With optB88-vdW//rev-vdW-DF2, we obtain for Co(CH₂CHCH₂)(ads) → Co(CH₂CHCH)(ads) + H(ads) on CoAl(110) with mixed Al/Co termination (remark: the same calculation in rev-vdW-DF2 missed its lab check; the program warned about an electronic state) an activation energy from the adsorbed reactant of 0.62 eV.
Calculations on the band of the umbrella of GeH3 bonded to Ge (one mode per cell) at the reacting site after the step GeH4(g) → GeH3* + H* (at neighbouring atoms of two dimers in one row (bare Si and bare Ge)) on clean (2 × 1) Si(001) surface (2.4 nm² cell) with rev-vdW-DF2 (remark: the product may have lower forms) yield a wave number (harmonic) of 736 cm-1.
With optB88-vdW//PBE0-D3(BJ), we obtain for the gas-phase reaction MoO2Cl2 → MoOCl2 + O (remark: not checked against measurements) a reaction enthalpy at 298 K of 663.1 kJ mol⁻¹.
With one-shot HSE06 on r²SCAN+rVV10 orbitals and geometries, we obtain for a free-standing (001) film of 8 cation layers cut from tetragonal (P42/nmc) HfO2 (indexed on a 3.6 × 3.6 × 5.2 Å cell, with 2 H2O taken up on each face per 25 Å² cell) (remark: the same calculation in r2SCAN+rVV10 missed its lab check; it may have no barrier to the lower form; only metastable) a surface energy σ (mean of both faces, relative to the crystal and free H2O at 0 K) of 0.3 J/m² and a reaction energy per H₂O taken up by the bare film (negative if exothermic) of -0.830 eV.
Calculations on the gas-phase reaction RuO4 + SiF(OSiH3)3 → RuO3(OSi(OSiH3)3)F (second reactant: a molecular model of a fluoride; surface modeled: silica) with ωB97M-V//ωB97X-D3(BJ) (remark: not checked against measurements; a species has a lower, rearranged form) yield an enthalpy of reaction at 298 K of 138.7 kJ mol⁻¹, a Gibbs free energy of reaction at 100 °C and 1 bar of 196.9 kJ mol⁻¹, a Gibbs free energy of reaction at 200 °C and 1 bar of 213.4 kJ mol⁻¹, a Gibbs free energy of reaction at 300 °C and 1 bar of 229.8 kJ mol⁻¹ and a Gibbs free energy of reaction at 400 °C and 1 bar of 246.1 kJ mol⁻¹.
Calculations on gaseous Zn(NH2) (name: amidozinc) with binary-encounter-Bethe (BEB) theory on Hartree-Fock orbitals with an ωB97M-V threshold (remark: not checked against measurements) yield a total ionisation cross section σ_ion for 10 eV electrons of 0.318 Å², a total ionisation cross section σ_ion for 12 eV electrons of 0.804 Å², a total ionisation cross section σ_ion for 15 eV electrons of 1.55 Å², a total ionisation cross section σ_ion for 20 eV electrons of 2.68 Å², a total ionisation cross section σ_ion for 30 eV electrons of 4.23 Å² and a total ionisation cross section σ_ion for 50 eV electrons of 5.53 Å².
With r²SCAN, we obtain for Pt on the Si site in beta-silicon nitride (net spin 0 μB at charge 0 and 1 μB at charge -1) (remark: a lower electronic state was found; such values missed their lab check) a Franck–Condon shift dFC in charge state 0, from the geometry of charge state -1 of 0.73 eV, a dimensionless Huang–Rhys coupling constant S for the defect relaxing in charge state 0 from its charge -1 geometry of 24, a 1D effective phonon energy ħΩ, charge 0, 0/-1 CCD of 23 meV, a Franck–Condon shift dFC in charge state -1, from the geometry of charge state 0 of 0.74 eV, a dimensionless Huang–Rhys coupling constant S for the defect relaxing in charge state -1 from its charge 0 geometry of 23 and a 1D effective phonon energy ħΩ, charge -1, 0/-1 CCD of 25 meV.
With GGA-PBEsol, we obtain for the solute Cu on the (0001) surface of Ru (P63/mmc) (unreconstructed, with the A step (close-packed, with a square microfacet), on the vicinal (01-19) surface with terraces 10.5 Å wide on average, between A and B steps in turn, one Cu per 8.1 Å of step, with Cu in place of a step-edge Ru atom) (remark: converged only to about 0.04 eV) a WF shift vs. the pristine surface of 0.01 eV.
Calculations on InP (space group F-43m) doped with Ge to 1.2×10²¹ cm⁻³ (6.25% substitution of P) (periodic array of neutral dopants, at the undoped r2SCAN+rVV10 lattice, no spin-orbit coupling) with TASK on r²SCAN geometries (remark: not checked against measurements) yield a theoretical host bandgap before doping of 1.835 eV.
Calculations on an adatom of Pt on free-standing monolayer h-BN with r²SCAN+rVV10 + SOC (remark: the conduction band edge is a weakly bound state; such values missed their lab check) yield a donor ionization energy (0/+) of 5.54 eV and a (-/0) defect level below the bottom of the conduction band of 1.81 eV.
With RPBE//rev-vdW-DF2, we obtain for the surface reaction CH₄_ads → CH₃_ads + H_ads on single-crystal Ni(111) an activation energy from the adsorbed reactant of 1.14 eV and a saddle-point energy with respect to the gaseous reactant of 1.21 eV.
With r²SCAN, we obtain for an In atom (with a share of the trapped electrons; neighbours O at 2.10, 2.19, 2.29 and 2.38 Å; nearest metal Ga at 3.05 Å; 4.1 Å from the defect) at interstitial H (charge -1; as a hydroxyl; nearest metals Zn at 2.3 Å, Ga at 2.4 Å, In at 2.6 Å, In at 2.6 Å and In at 2.9 Å) in amorphous oxide with a metal composition of In:Ga:Zn = 10:1:1 (remark: a learned potential made the glass; it may ionize in a larger cell; metals trap two of the electrons, and in HSE06 such forms are almost never as stable as charge +1; includes a lasting rearrangement of the glass) a defect-induced increase in the s-electron population of the atom's sphere of 0.22.
With r²SCAN+rVV10, we obtain for Y-substituted Ga₀.₇₅Sc₀.₂₅N in the zinc blende structure, with an Y cation site fraction of 8.33% (stress-free, one quasi-random Ga32Sc12Y4N48 cell) (remark: not checked against measurements) an a lattice parameter of 4.645 angstrom.
With r²SCAN+rVV10, we obtain for one copper atom on an unsupported 1H-MoS₂ monolayer with two neighbouring columns of sulfur removed (remark: this method missed its lab check; a lower state that displaces an atom of the sheet isn't counted) an Eb at the lowest-energy site, relative to the free atom (positive = bound) of 3.52 eV, an energy at the most stable site relative to bulk Cu of 0.61 eV and an energy at the most stable site relative to an adatom on the pristine sheet of -1.74 eV.
With HSE06 + transition-state theory with r²SCAN prefactors, we obtain for oxygen vacancy in amorphous gallium–zinc oxide (Ga:Zn atomic ratio 2:1) (168-atom sample no. 7) (remark: a learned potential made the glass; not checked against measurements; corrected for the glass's own relaxation) a lg(D / cm² s⁻¹) at 100 °C, Fermi level at EC, with trapping at charge 0 of -25.3, a lg(D / cm² s⁻¹) at 200 °C, Fermi level at EC, with trapping at charge 0 of -20.3, a lg(D / cm² s⁻¹) at 300 °C, Fermi level at EC, with trapping at charge 0 of -17.1 and a lg(D / cm² s⁻¹) at 400 °C, Fermi level at EC, with trapping at charge 0 of -14.8.
Calculations on the I–vacancy complex in cubic iridium (Fm3̄m) (I next to 12 Ir) with r²SCAN yield a minimum I-Ir distance of 2.79 angstrom and an I–vacancy distance (vacancy on the nearest ideal Ir site) of 0.00 angstrom.
Calculations on the reaction MoCl5 → MoCl4* + Cl* at a full inhibitor layer of trimethylamine (bound by NMe3 → C3H8N* + ½ H2; 3.4 per nm²), less one molecule per cell, on W(110) (clean surface) (1.48 nm² cell, gas at 10 Pa) with transition-state theory on r²SCAN+rVV10 (remark: not checked against measurements; an unconfirmed saddle; other bonds change too; with estimated vibrations) yield a log10 of the site-normalized net reaction rate in s⁻¹ at 250 °C, with competing channels neglected of 4.1, a log10 of the site-normalized net reaction rate in s⁻¹ at 400 °C, with competing channels neglected of 4.1 and a log10 of the site-normalized net reaction rate in s⁻¹ at 550 °C, with competing channels neglected of 4.0.
Calculations on the gas-phase dissociative ionization e⁻ + SnCl4(OMe2) → SnCl3(OMe2)⁺ + Cl + 2 e⁻ with PBE0-D3(BJ)//ωB97X-D3(BJ) (remark: not checked against measurements) yield a 0 K thermochemical threshold energy of 10.35 eV.
With PBE0-D3(BJ), we obtain for the gas-phase reaction GaMe2(OMe) → GaHMe2 + HCHO (remark: not checked against measurements; the saddle lies below the separated products) an enthalpy of activation, ΔH‡, at T = 298 K for one step of 147.5 kJ mol⁻¹ and a Δ‡S (one step, 298 K, 1 bar) of -11 J/(mol K).
Calculations on 2D SnTe (monolayer, SnS prototype) (at +2% strain along the armchair axis with the other axis held, relaxed from a polar start) with r²SCAN+rVV10 (remark: not checked against measurements) yield a lattice constant along the armchair (AC) axis of 4.697 angstrom, a zigzag lattice constant of 4.501 angstrom, a geometric thickness (between the outermost planes of atomic centers) of 2.99 angstrom, a ferroelectric displacement of the metal atoms in the armchair direction of 0.290 angstrom, an in-plane electric polarisation (P_2D) of 269 pC/m and an effective charge per metal atom averaged over the polar displacement of 6.1 e.
With ωB97M-V/SMD//B3LYP-D4 with no outer waters, we obtain for the aqueous conversion of [Cu(CN)2(H2O)2]⁻ (roughly seesaw, singlet, ligand bound by 2 C) to [Cu(CN)2]⁻ (linear, singlet, ligand bound by 2 C) (balanced by liquid water; ligand, in any protonation state: cyanide) (remark: not checked against measurements) a standard Gibbs energy difference (products − reactants) at 25 °C of -18.2 kJ mol⁻¹.
Calculations on polar orthorhombic (Pca21) HfO2 with Ca on 6.25% of the cation sites and compensating vacancies on 3.12% of the O sites ((111) film at -2% biaxial strain, one quasi-random Hf30Ca2O62 cell, single domain, axis 1 the long one and 3 along the polarization as counted from fluorite) with r²SCAN (remark: not checked against measurements) yield a piezoelectric constant e33 of -1.39 C/m², a piezoelectric constant e31 of -1.01 C/m², a piezoelectric constant e32 of -1.54 C/m², a piezoelectric constant e15 of -0.22 C/m² and a piezoelectric constant e24 of 0.56 C/m².
With r²SCAN-D4/SMD//B3LYP-D4 with 12 explicit outer waters, we obtain for the binding of the HO₂⁻ anion to [Y(HO₂)(H₂O)₆]²⁺ yielding [Y(HO₂)₂(H₂O)₅]⁺ + H₂O in water (ligand, in any protonation state: peroxide) (remark: the same calculation in ωB97M-V/SMD missed its lab check; the method's mean absolute error on like measurements is 1.9 log units) a base-10 logarithm of the binding constant K at 25 °C of 4.0.
With r²SCAN ΔSCF on r²SCAN+rVV10 geometries, we obtain for a surface Mo atom (bonded to H and 10 Mo, and to C of the adsorbate; level with the adsorbate-free surface's top heavy atom) beside intact adsorbed C2H4 on bare Mo(110) slab (coverage 0.89 per nm²) (remark: at best metastable, as a reacted form is lower) a Mo 3d5/2 core-electron binding energy (CEBE) from EF on a scale anchored to one measured line of 227.72 eV, a ΔBE(Mo 3d5/2) vs. the substrate peak of -0.18 eV, an initial-state part of BE(Mo 3d5/2) − BE(substrate Mo 3d5/2) of -0.05 eV and a final-state (screening) contribution to the Mo 3d5/2 binding energy shift from the substrate line of -0.13 eV.